Calculated properties

formula	space group	method	formation energy from the elements [eV per atom]
ZnGaPS	#160	optB86b-vdW	-0.6
Li7BiO6	#146	r²SCANh	-1.8
PrMgGa	#189	r²SCAN	-0.6
Th3Co2Sn7	Cmmm	r²SCAN	-0.4